{"formula": "otherwise clean Si(001)-(2×1) with one subsurface P atom directly below the reaction site", "case": "reaction H* + H* → H2(g) (recombinative desorption) at the two atoms of one dimer (Si-H and Si-H), 2.36 nm² slab cell", "xc": "HSE06-D3(BJ)//r²SCAN+rVV10", "remark": "r2SCAN+rVV10 missed its lab check on barriers; its electronic state is in doubt", "ΔE‡ [eV]": 2.61, "barrier for the back reaction of the adsorbed products [eV]": 0.57}
{"formula": "perovskite LaScO3", "case": "stress-free, space group Pnma, pseudocubic axes a ≤ b ≤ c, single domain at 0 K and fixed strain", "xc": "r²SCAN+rVV10 with PBEsol's Born charges and ε∞", "ε_s along a": 29.8, "static ε_r along b": 29.7, "static permittivity ε_c": 29.7}
{"formula": "AlH(CH2CHCH2) adsorbed on the Al/Ir-terminated IrAl(110) surface", "xc": "r²SCAN+rVV10//rev-vdW-DF2", "remark": "the same calculation in rev-vdW-DF2 missed its lab check", "formation energy, ΔE_form, using solid Al, CH4 gas and H2 gas as references [eV]": 0.73}
{"formula": "(111) CaF2 surface", "case": "reaction Ca(acac)* + F* + Sn(acac)2(g) → Ca(acac)2* + SnF(acac)(g) at a top Ca atom (originally bonded to 7 F), lateral cell area of 1.52 nm²", "xc": "RPBE//r²SCAN+rVV10", "remark": "not checked against measurements; crowded by its periodic images", "reaction energy for uptake of the ligand [eV]": 0.76}
{"formula": "amorphous InGaZnO4 quenched at 270 K/ps", "case": "Zn atom (bonded to 4 O at 1.94 to 2.10 Å), undefected host, quenched structure no. 3", "xc": "r2SCAN meta-GGA", "remark": "such values missed their lab check; a learned potential made the glass", "QCC C_Q for Zn-67 [MHz]": 25.1, "EFG asymmetry parameter η": 0.38}
{"formula": "distorted cubic TaN(100) without adsorbates", "case": "surface Ta atom (bonded to 5 N, and to O of the adsorbate; 0.3 Å below the adsorbate-free surface's top heavy atom; one of 2 alike) beside intact adsorbed MoO2Cl2, surface coverage 0.65 nm⁻²", "xc": "r²SCAN ΔSCF on r²SCAN+rVV10 geometries", "remark": "its lab check passed, but had no case like this; the thin slab distorts; the surface is metastable, as it has a lower form; the slab is probably too thin, so it may be 0.4 eV off; its calibration, in a metal, may not carry over", "Ta 4f7/2 binding energy (referenced to the Fermi level, calibrated to one measured line) [eV]": 24.29}
{"formula": "gaseous Ni(C2H4)(CO)2", "case": "name: dicarbonyl(ethylene)nickel", "xc": "PBE0-D3(BJ)//ωB97X-D3(BJ)", "remark": "not checked against measurements; the double hybrid and the other functionals disagree", "vertical IE [eV]": 7.99, "adiabatic ionization potential [eV]": 7.62}
{"formula": "gaseous NHBr", "case": "name: bromohydridonitrogen", "xc": "ωB97M-V without VV10//ωB97X-D3(BJ)", "electric dipole moment [D]": 1.40}
{"formula": "SiCl4 on clean anatase TiO2(001)", "case": "coverage 0.78 × 10¹⁴ cm⁻², molecular state", "xc": "ωB97M-V//r²SCAN+rVV10", "remark": "not checked against measurements; the real surface's reconstruction is left out; at best metastable, as a reacted form is lower in r2SCAN+rVV10", "E_slab+ads − E_slab − E_ads,free [eV]": -1.92}
{"formula": "monoclinic ZrO2", "case": "Cu_{Zr}, charge +2, spin 3/2, about C1 symmetry, nucleus: O with 3 Zr at 2.09 to 2.16 Å, 3.93 Å from the atom with the most spin", "xc": "r²SCAN on HSE06 geometries", "remark": "a lower, rearranged state exists; the ground state is unsure; in a test radical the isotropic part was over 25% off the all-electron value", "¹⁷O A_iso [MHz]": -3.64, "¹⁷O anisotropic HFCC A_aniso (A∥ = A_iso + 2A_aniso) [MHz]": -4.28}
{"formula": "splitting of a free CH2ClBr molecule into neutral CH2Cl and Br fragments", "xc": "PBE0-D3(BJ)//ωB97X-D3(BJ)", "remark": "not checked against measurements", "bond cleavage energy at 0 K [eV]": 2.67}
{"formula": "Hf1 O4 Zr1", "sg": "Pc", "case": "N_{i}, polar orthorhombic phase, Hf and Zr in alternate (001) planes, charge +3, atom: Hf with 7 O at 1.98 to 2.29 Å and 1 N at 2.38 Å, 2.4 Å from the defect", "xc": "r²SCAN ΔSCF", "remark": "such values missed their lab check, which had only other elements; the frozen core may make Hf's shifts 10 to 20% too large", "Hf 4f core-level binding energy shift from the defect-free crystal [eV]": 0.69, "Hf 4f initial-state CLS vs. defect-free bulk [eV]": 0.65, "final-state contribution to the Hf 4f core-level shift relative to the perfect crystal [eV]": 0.04}
{"formula": "clean GaN(0001)-2×2 with Ga adatoms", "case": "band of the Ga-H stretch of GaH bonded to three N (one mode per cell) at the reacting site after the step H2(g) → H* + H* (at an adatom and the nearest rest atom (bare Ga and bare Ga)), 1.0 nm² cell", "xc": "DFT (PBEsol)", "remark": "not checked against measurements; the product may have lower forms", "absolute IR intensity A per cell (E-field perpendicular to the surface) [km/mol]": 11}
{"formula": "a-In-Ga-O (cation ratio In:Ga = 2:1)", "case": "O atom (bonded to 3 In and 1 Ga; 3.88 Å from the defect) at interstitial H (charge +1; as a hydroxyl; nearest metals In at 2.4 Å, In at 2.6 Å, In at 2.7 Å, In at 2.7 Å and Ga at 2.9 Å)", "xc": "r2SCAN meta-GGA", "remark": "such values missed their lab check; a learned potential made the glass; the sign means little, as η is near 1", "¹⁷O C_Q [MHz]": -1.32, "EFG asymmetry parameter η": 1}
{"formula": "gas-phase reaction MoF5I → MoF5 + I", "xc": "CCSD(T)//PBE0-D3(BJ)", "bond dissociation enthalpy at 298 K [kJ mol⁻¹]": 55.7}
{"formula": "non-crystalline Al2O3 with 7.2 surface OH groups per square nanometer", "case": "reaction O-H* + MoO2Cl2 → O-MoO2Cl* + HCl at a full inhibitor layer of hexafluoroacetylacetone (enol) (bound by Hhfac + OH* → C5HO2F6* + H2O; 2.7 per nm²), 10 Pa gas pressure, 1.11 nm² cell", "xc": "transition-state theory on HSE06-D3(BJ)//r²SCAN+rVV10", "remark": "not checked against measurements; one patch of a glass that a learned potential made; the slab has a lower form; with estimated vibrations", "log10 of net reaction events per site per second at 250 °C, disregarding competing reactions": -10.5, "log10 of net reaction events per site per second at 400 °C, disregarding competing reactions": -8.4, "log10 of net reaction events per site per second at 550 °C, disregarding competing reactions": -7.0}